compound	symmetry	case	theory	remark	result
VNbTa₂N₄	#25	P on the N site (next to 1 Nb, 3 Ta and 2 V), substitution level 1/16	HSE06	-	electronic DOS in a window of about ±0.4 eV centered on the Fermi energy 0.048 states/eV per atom
NiMgSi	#129	neutral native Mg interstitial, supercell of 48 atoms	HSE12s	doubtful: a label or description may not fit the structure that was computed	electronic DOS in a window of about ±0.4 eV centered on the Fermi energy 0.353 states/eV per atom
Al₂NbHf₃C₂	#156	neutral C-on-Al antisite (next to 6 Al and 6 Hf), supercell of 32 atoms	r2SCAN	-	electronic DOS in a window of about ±0.4 eV centered on the Fermi energy 0.337 states/eV per atom
Ti3TaGe2Si6	C222	neutral Ge vacancy, 24-atom cell	r2SCAN	-	electronic DOS in a window of about ±0.4 eV centered on the Fermi energy 0.406 states/eV per atom
AlPd₆Ta	#123	neutral O interstitial, supercell of 32 atoms	LDA	-	electronic DOS in a window of about ±0.4 eV centered on the Fermi energy 0.331 states/eV per atom
Hf₂Cr₂C₃	#2	-	vdW-DF-cx	-	electronic DOS in a window of about ±0.4 eV centered on the Fermi energy 0.568 states/eV per atom
SnAl₂Sr₃O₉	#164	Si on the Al site, 16.7% Si-doped	r2SCAN	doubtful: the average over energy may be far from the value at the Fermi level itself, and can even change the other way	electronic DOS in a window of about ±0.4 eV centered on the Fermi energy 0.497 states/eV per atom
Sc₃SiC	#221	neutral vacancy on the Sc sublattice, supercell of 40 atoms	r2SCAN	-	electronic DOS in a window of about ±0.4 eV centered on the Fermi energy 0.359 states/eV per atom
ordered Hf₀.₂₅Zr₀.₂₅Ti₀.₅FeIrGa	#121	-	EV93	-	electronic DOS in a window of about ±0.4 eV centered on the Fermi energy 0.323 states/eV per atom
SnRh₅YP₂	#123	Si on the Sn site, substitution level 1/4	SG4	-	electronic DOS in a window of about ±0.4 eV centered on the Fermi energy 0.425 states/eV per atom
V₂Hf₂C₃	#12	Y on the Hf site, substitution level 1/10	HSE06	-	electronic DOS in a window of about ±0.4 eV centered on the Fermi energy 0.268 states/eV per atom
TaSiC₂	#8	-	r2SCAN	-	electronic DOS in a window of about ±0.4 eV centered on the Fermi energy 0.306 states/eV per atom
ordered Ta₀.₅Nb₀.₅	#166	-	HISS	-	electronic DOS in a window of about ±0.4 eV centered on the Fermi energy 0.646 states/eV per atom; GH 70.16 GPa; VRH Young's modulus 189.2 GPa; largest normal-mode wavenumber at the simulation cell's Brillouin-zone center 335.2 cm-1; ΔE_mix vs. Fd3̄m Nb and Fd3̄m Ta -48.76 meV/atom; Poisson's ratio (Voigt–Reuss–Hill average) 0.349
MgYAl	P31m	Sn substituting for Al (next to 3 Mg and 6 Y), 1 in 9	revTPSS	-	electronic DOS in a window of about ±0.4 eV centered on the Fermi energy 0.446 states/eV per atom
PtZrGe	#186	Sn on the Ge site, substitution level 1/12	HSEsol	-	electronic DOS in a window of about ±0.4 eV centered on the Fermi energy 0.200 states/eV per atom
IrNb	#51	-	TM	-	electronic DOS in a window of about ±0.4 eV centered on the Fermi energy 0.864 states/eV per atom
SnInAg₅	#123	-	HSE06	-	electronic DOS in a window of about ±0.4 eV centered on the Fermi energy 0.326 states/eV per atom
PdY₄S₂	#63	neutral C interstitial, supercell of 28 atoms	r²SCAN+SOC	-	electronic DOS in a window of about ±0.4 eV centered on the Fermi energy 0.568 states/eV per atom
Ga₃Zn₄Ba₂Si	#115	-	r²SCAN+SOC	-	electronic DOS in a window of about ±0.4 eV centered on the Fermi energy 0.428 states/eV per atom
VNbMo2O10	P4mm	-	rMS-RPBEl	-	electronic DOS in a window of about ±0.4 eV centered on the Fermi energy 0.255 states/eV per atom; spin polarization ratio near the Fermi energy -10.36 %; maximum local spin moment 0.839 μ_B
Al₄NiPtRu₂	#123	Cu on the Ni site, substitution level 1/4	PBEsol	-	electronic DOS in a window of about ±0.4 eV centered on the Fermi energy 0.290 states/eV per atom
ZrHf₅C₃N₃	#38	S on the N site (next to 5 Hf and 1 Zr), 16.7% S-doped	PBEsol	-	electronic DOS in a window of about ±0.4 eV centered on the Fermi energy 0.229 states/eV per atom
CoTaSi	#62	-	AM05	-	electronic DOS in a window of about ±0.4 eV centered on the Fermi energy 0.466 states/eV per atom
Mo₅VGe₂	#115	neutral vacancy on the vanadium sublattice, supercell of 32 atoms	r2SCAN	-	electronic DOS in a window of about ±0.4 eV centered on the Fermi energy 0.521 states/eV per atom